## (NH2 + H)/AlN(10-10) at full coverage (one NH2 atop each surface Al, one H atop each surface N), band of the C-H stretch of CH3 bonded to N (the 3rd highest in wavenumber of 3 such; one mode per cell) at the reacting site after the step N-H* + Hf(NMe2)4 → N-Hf(NMe2)3* + HNMe2, lateral cell size 0.9 nm²
DFT (PBEsol) results
remark: the product may have lower forms
average bond length for the stretching mode: 1.115 Å

## bare Co(0001), bis(cyclopentadienyl)dihydridomolybdenum adsorbed, 0.84 nm² cell
transition-state theory on optB88-vdW//r2SCAN+rVV10 results
remark: not checked against measurements; crowded by its periodic images; the adsorbed molecule has a nearly broken bond
Arrhenius parameter Ea of molecular desorption at 250 °C: 2.10 eV
log10 of the first-order rate constant for molecular desorption in s⁻¹ at 150 °C: -7.2
log10 of the first-order rate constant for molecular desorption in s⁻¹ at 250 °C: -2.4
log10 of the first-order rate constant for molecular desorption in s⁻¹ at 350 °C: 0.9
log10 of the first-order rate constant for molecular desorption in s⁻¹ at 450 °C: 3.1

## wurtzite ZnO (P63mc, hexagonal), silicon dopant on an oxygen site (Si_O)
r2SCAN with HSE06 band edges results
remark: an unsure finite-size correction
E_ZPL (hole capture, initial charge +2): 1.62 eV
Franck-Condon shift dFC for capture of a hole by a center of charge +2: 0.73 eV
mean phonon energy Eph for capture of a hole by the +2 charge state: 49 meV
lower limit on the Huang–Rhys factor for hole capture by a center of charge +2: 15.0
classical hole capture barrier from the configuration coordinate diagram (initial charge +2): 0.27 eV
emission bandwidth at 300 K for hole capture by a center of charge +2: 0.52 eV

## O2 adsorbed on amorphous Si3N4 (NH2: 4.3 nm⁻², NH: 4.3 nm⁻²), not dissociated, surface concentration 0.86E14 cm-2
HSE06-D3//r2SCAN+rVV10 results
remark: not checked against measurements; one small patch, and a learned potential made the glass; the surface is metastable, as it has a lower form; at best metastable, as a reacted form is lower in r2SCAN+rVV10
adsorption energy E_ads (negative = exothermic): -0.15 eV

## single gas-phase pair of neutral Kr and W atoms, lowest electronic state found, relative to the separated-atom limit
scalar-relativistic r2SCAN results
remark: not checked against measurements; lacks spin-orbit coupling, which matters here
energy relative to the separated atoms at R = 1.8 Å: 8.879 eV
energy relative to the separated atoms at R = 2 Å: 4.255 eV
energy relative to the separated atoms at R = 2.2 Å: 2.167 eV
energy relative to the separated atoms at R = 2.4 Å: 1.030 eV
energy relative to the separated atoms at R = 2.6 Å: 0.491 eV
energy relative to the separated atoms at R = 2.8 Å: 0.228 eV

## the reaction Ru(cyclo[C(CHCH3)CHCHCHCH])* → Ru* + cyclo[C(CHCH3)CHCHCHCH]* on Al-terminated RuAl(100) precovered with 7.4 Al per nm², 1.07 nm² cell
harmonic transition-state theory on r2SCAN+rVV10//rev-vdW-DF2 results
remark: the same calculation in rev-vdW-DF2 missed its lab check on clean surfaces' barriers; an adsorbed state may be short-lived; a lower path, on which other bonds change too, may exist; only an estimate, as no saddle converged
log₁₀(k_−1/s⁻¹), reverse step, per site with θ = 1 for each reacting adsorbate, T = 300 °C: 4.0

## adsorbed HI on bare Ir(111), not dissociated, surface concentration 0.98E14 cm-2
vdW-DF2 results
remark: at best metastable, as a reacted form is lower in r2SCAN+rVV10
shortest interfacial I-Ir bond, adsorbate I to substrate Ir: 2.92 Å

## amorphous SiO2 on β-Ga2O3(-201), O atom (bonded to 2 Si at 1.60 to 1.61 Å with an angle of 139°; 5.6 Å into the amorphous SiO2 from the interface) in a stack
HSE06 ΔSCF results
remark: atoms' shifts narrowly missed their lab check; one small model of the interface; includes this model's interface dipole
shift in the oxygen 1s binding energy from its average in the interior of the beta-Ga2O3: 1.45 eV

## gaseous Ru(allyl)Cl(CO), name: (allyl)(carbonyl)chlororuthenium
ωB97M-V//ωB97X-D3(BJ) results
cation energy change on optimisation from the neutral molecule's geometry: -0.33 eV
ΔE for anion relaxation from the neutral equilibrium structure: -0.96 eV

## In-Ga-O in the amorphous phase (In:Ga at. ratio 1:5), Ga atom (neighbours O at 1.84, 1.88 and 1.89 Å; H at 1.58 Å; nearest metal Ga at 2.77 Å; 1.58 Å from the defect) at an O vacancy holding one H (charge 0; as H on metal; the missing O was bonded to 1 In and 2 Ga; nearest metals Ga at 1.8 Å, Ga at 2.0 Å, In at 2.1 Å, Ga at 3.6 Å and Ga at 3.6 Å)
HSE06 on r2SCAN geometries results
remark: a learned potential made the glass; it may ionize in a larger cell; this form is never the stable one in HSE06
l = 0 component of the spin population in the atom's PAW augmentation sphere: 0.008 electrons
p-projected spin density integrated over the atomic PAW sphere: 0.012 electrons
nd↑ − nd↓ in the atom's PAW sphere: 0.005 electrons

## α-quartz SiO2 (P3221, trigonal), pair made of a fluorine interstitial and a hydrogen interstitial (F_i–H_i), charge 0, C1 symmetry, local vibrational mode: the highest of 3, mainly a stretch of O-H
RPBE at r2SCAN's lattice results
harmonic vibrational frequency (72-site supercell, single k-point): 3556 cm⁻¹

## α-Ga2O3, magnesium dopant on a gallium site (Mg_Ga)
r2SCAN meta-GGA results
number of unpaired electrons per defect of charge +1: 0.0
number of unpaired electrons per defect of charge 0: 1
number of unpaired electrons per defect of charge -1: 0.0

## NH2 adsorbed on amorphous Si2N2O with 1.7 NH2, 3.4 OH and 3.4 NH per nm², not dissociated, surface concentration 0.85E14 cm-2
RPBE-D3//r2SCAN+rVV10 results
remark: not checked against measurements; one small patch, and a learned potential made the glass; the surface is metastable, as it has a lower form; a bond of the surface opens
adsorption energy E_ads (negative = exothermic): -1.31 eV

## the reaction CHC(C)O* → CCO* + CH* on Cu(111)
optB88-vdW//rev-vdW-DF2 results
remark: not checked against measurements
energy of reaction with all species adsorbed separately: -0.84 eV

## the aqueous cleavage of the Ge-Ge bond of Ge(GeH3)(OH)2-GeH3 (a cluster model of germanium) by HF2⁻, 3 further explicit waters, etchant at 1 mol/L, associative path
r2SCAN-D4/SMD//B3LYP-D4 results
remark: this method missed its lab check; the change with temperature is unreliable; a lower path may exist; ωB97M-V's barriers for Ge and SiGe are far above those from measured etch rates
log₁₀(k_TST/s⁻¹) per bond (80 °C, [etchant] = 1 M): -7.1

## an extra Li atom in amorphous SiOCN with 11% H, charge +1, Fermi level at mid-gap, mean over cells' lowest sites
HSE06 on r2SCAN geometries results
remark: not checked against measurements; the glass is a bond-switching model
formation energy with μ_Li set to the energy of an isolated Li atom: -2.99 eV

## adsorbate-free Si(100) with buckled Si-Si dimers in a p(2×2) arrangement, C atom (in C8H24N4Ta; bonded to 3 H and N; one of 8 alike) of reacted Ta(NMe2)5 (split into C6H18N3Ta (on Si) and 2 × C2H6N (on Si)), adsorbed at an areal density of 0.85/nm²
PBEsol ΔSCF on r2SCAN+rVV10 geometries results
remark: not checked against measurements; other products may be lower
core-level C 1s binding-energy shift (relative to C bonded to 3 H and N in gaseous Ta(NMe2)5): 0.61 eV

## scission of surface-bound CHCHO into surface-bound HCO and CH on Mo(111)
harmonic transition-state theory on optB88-vdW//rev-vdW-DF2 results
remark: the same calculation in rev-vdW-DF2 missed its lab check on barriers
log10 of the rate constant of the forward reaction in s⁻¹ at 200 °C: 4.5
log10 of the rate constant of the forward reaction in s⁻¹ at 300 °C: 5.9
log10 of the rate constant of the forward reaction in s⁻¹ at 400 °C: 6.9
log₁₀(k_−1/s⁻¹), reverse step, per site with θ = 1 for each reacting adsorbate, T = 300 °C: 9.0

## boron-doped 4H-SiC (P6_3mc) containing 1.0×10²¹ cm⁻³ of substitutional B_Si (2.08% of that sublattice), uncharged dopants in a regular array, each on a hexagonal site next to 4 carbon atoms, r2SCAN lattice as before doping, 3m symmetry at the dopant, SOC ignored
TASK on r2SCAN geometries results
remark: not checked against measurements; another form is close in energy, and other methods may prefer it
free-hole-to-acceptor ratio p/NA: 1

## CuAu3 (Pm-3m)
r2SCAN meta-GGA results
remark: not checked against measurements
Cu s contribution to the projected density of states at the Fermi level: 7 %
Cu p contribution to the projected density of states at the Fermi level: 6 %
Cu d contribution to the projected density of states at the Fermi level: 8 %
Au s contribution to the projected density of states at the Fermi level: 34 %
Au p contribution to the projected density of states at the Fermi level: 16 %
Au d contribution to the projected density of states at the Fermi level: 30 %

## amorphous In-Ga-Zn oxide (In:Ga:Zn = 2:1:1), Ga atom (bonded to 5 O; to 4 O without the defect; 3.65 Å from the defect) at an O vacancy holding one H (charge +1; as H on metal; the missing O was bonded to 1 In, 1 Ga and 2 Zn; nearest metals In at 1.9 Å, Zn at 2.0 Å, Zn at 2.1 Å, Ga at 2.2 Å and Ga at 3.6 Å)
r2SCAN meta-GGA results
remark: not checked against measurements; a learned potential made the glass; without the cell's charged background, about 0.2 eV higher per unit of positive charge; with the core hole its sign may differ
initial-state Ga 1s core-level shift (CLS) from the mean Ga binding energy in the defect-free film: 0.21 eV
ΔEB(Ga 1s, initial state) with respect to the same site in the defect-free cell: 0.31 eV

## electron-impact ion-pair formation from gas-phase Co(OH)2 yielding Co(OH)⁺ and OH⁻
CCSD(T)//ωB97X-D3(BJ) results
remark: not checked against measurements
thermodynamic threshold (T = 0 K): 10.67 eV

## Al0.25Ga0.75N(0001) surface with spectator H adatoms away from the reaction site, reaction NH2* + H* → NH3(g) (recombinative desorption) at two neighbouring top atoms (Ga-NH2 and Ga-H), H on 3 of every 4 surface atoms, 1.04 nm² slab cell
ωB97M-V//r2SCAN+rVV10 results
remark: r2SCAN+rVV10 missed its lab check on barriers; one random arrangement of the alloy; the surface rearranged as it relaxed
E_act: 1.88 eV
Ea,rev (from adsorbed products): 0.71 eV
Ea,overall incl. desorption (largest energy increase from any state to a later one): 3.15 eV

## low-density non-crystalline InGaZnO4 (mass density 4.75 g/cm³), O atom (bonded to 1 In and 2 Zn; 3.42 Å from the defect) at interstitial H (charge +1; as a hydroxyl; nearest metals Zn at 2.4 Å, In at 2.5 Å, Zn at 2.6 Å, Ga at 3.3 Å and Ga at 3.7 Å)
HSE06 on r2SCAN geometries results
remark: such values missed their lab check; a learned potential made the glass
¹⁷O C_Q: 5.97 MHz

## ZrF3-NHZr(OH)3 + H2O reaction (aq, Zr–N cleavage, cluster model of oxidized Zr nitride surface), model with 3 extra explicit waters, bond hydrolysis in pure water
ωB97M-V/C-PCM//B3LYP-D4 results
remark: this method missed its lab check; the change with temperature is unreliable; the metal has fewer neighbors than in many solids, so may react far more easily than its film; the metal may hold too few waters; ωB97M-V's barriers on metals are below measured ones; forms with a further bridge, which can be much lower, were left out
common logarithm of the transition-state theory (TST) rate per bond per second in pure water at 80 °C: -2.1
common logarithm of the transition-state theory (TST) rate per bond per second in pure water at 160 °C: 0.7

## hydroxylated α-Al2O3(0001), with 15.3 bridging OH per nm², band of the antisymmetric Si-C stretch of CH3 bonded to Si (mixed with the rock of CH3 bonded to Si; 2 modes per cell) at the reacting site after the step O-H* + SiMe3(NMe2) → O-SiMe3* + HNMe2, 1.4 nm² cell
rev-vdW-DF2 results
remark: such values missed their lab check in r2SCAN+rVV10; the product may have lower forms
ω_harm (intensity-weighted mean): 643 cm⁻¹

## O atom elimination from MoOFCl upon gas-phase electron capture to leave the MoFCl⁻ anion
ωB97M-V//ωB97X-D3(BJ) results
remark: not checked against measurements
thermodynamic threshold (T = 0 K): 4.75 eV

## Rh_3 cluster on the clean TaC(100) surface, before reaction with the surface
DFT (PBEsol) results
remark: the same calculation in r2SCAN+rVV10 missed its lab check
energy of the heaped or upright form less the flat-lying form: 2.10 eV

## (-111) surface of monoclinic ZrO2, bare at first, after ligand exchange of 1.5 O per nm² at a ratio of 2 Cl per O, lateral cell area of 1.33 nm²
r2SCAN+rVV10 results
remark: from a provisional projection
initial mean ICOHP of intact Zr–O backbonds, surface Zr later bonded to 1 added Cl: -3.97 eV
post-modification mean ICOHP of surviving back bonds to O at surface Zr bonded to 1 added Cl: -4.03 eV

## F atom elimination from ZnFBr upon gas-phase electron capture to leave the ZnBr⁻ anion
ωB97M-V//ωB97X-D3(BJ) results
remark: not checked against measurements
thermodynamic threshold (T = 0 K): 2.89 eV

## nickel-doped HfO2 in the polar Pca2_1 phase, Ni on 9.38% of cation sites with compensating V_O on 4.69% of O sites, 0 GPa, Hf29Ni3O61 quasirandom supercell, single configuration
r2SCAN+rVV10 results
average clamped static dielectric constant: 20.5
εaa(0) at fixed strain, a being the long axis: 18.1
clamped static relative permittivity along b: 21.4
static dielectric constant along the polar c axis at fixed strain: 22.1

## Cl substituting for Si at the coincidence interface of tetragonal WSi2(110) with N-terminated TiN(111), one solute atom per 0.71 nm², matched at 4:9 surface cells, rotated by 0.2°, TiN strained by 1.2% and 0.4%
r2SCAN meta-GGA results
remark: not checked against measurements; an idealized interface, with no sites tried inside the TiN
segregation energy at the most stable site, relative to a substitutional site in bulk WSi2 (negative = favorable segregation): -3.14 eV